At the r2SCAN level, EuZn2Sb2 [P-3m1] (under -2% of biaxial strain in the (0001) plane (on the ordered crystal's own axes)) shows a density of states within about 0.4 eV of the Fermi level of 0.642 states/eV per atom, a spin polarisation near the Fermi level of 94.91 % and a largest spin moment on one atom of 6.896 μB.

At the r2SCAN level, the (100) IrAlO$_4$ surface [Cmmm, orthorhombic] (9.3 Å film) (remark: doubtful) shows a shortest distance between two atoms of 1.722 Å.

According to PET-OMat-S (machine-learned potential), the (110) surface of MnCo2Ga8 [Cmmm] (12.8 Å film) has a surface energy of 1.01 J/m².

According to HISS, the (010) Mg$_3$S$_2$Se surface [Cc, monoclinic] (18.3 Å film) has an ionization potential of 7.29 eV.

At the HSE06 level, the (10-10) surface of Zn2Al7 [P-31m] (8.5 Å film) shows a theoretical band gap of 0.00 eV.

According to r2SCAN, cubic perovskite praseodymium aluminate has a net magnetic moment of 0.40 μB per atom.

At the r2SCAN level, Al$_4$Zr$_4$Te$_3$Se [I4mm, tetragonal] shows a volume of 22.6 Å³ per atom.

According to PBEsol, Pb substituting for Al (site 2 of 3) in GaAl3As4 [P3m1] (1 in 12) has a substitution energy of 1.94 eV.

At the PBEsol level, the (10-10) Ba$_2$LaAg$_6$ surface [P6/mmm, hexagonal] (7.2 Å film) shows a theoretical band gap of 0.00 eV.

According to r2SCAN, a neutral O interstitial in CoPt$_2$Ni$_2$ [R3m, rhombohedral] (35-atom cell) has a largest shift of a host atom of 0.301 Å.

At the r2SCAN level, the (110) ScZr$_5$Zn$_4$ surface [P4/mmm, tetragonal] (4.6 Å film) shows a density of states within about 0.2 eV of the Fermi level of 1.048 states/eV per atom.

According to HSE06+D3(BJ), Ga replacing Pt (site 1 of 2) in TiPt$_4$Se$_{10}$ [P-3m1, trigonal] (1 in 12) (remark: doubtful: it includes the strain energy of another functional's geometry) has a substitution energy of -0.32 eV.

At the PBEsol level, Cs$_2$KCrBr$_6$ [Fm-3m, cubic] shows a formation energy of -1.52 eV per atom.

According to PET-OMat-S (machine-learned potential), the (110) MoPtPdNi surface [P4mm, tetragonal] (5.7 Å film) has a surface energy of 2.18 J/m².

According to HISS, the (11-20) Cr$_2$Mn surface [P-3m1, trigonal] (9.8 Å film) has a theoretical band gap of 0.00 eV.

According to HISS+SOC, a freestanding sheet of silicon monotelluride [Cmc2$_1$, orthorhombic] (3 layers) has an electron affinity of 3.73 eV.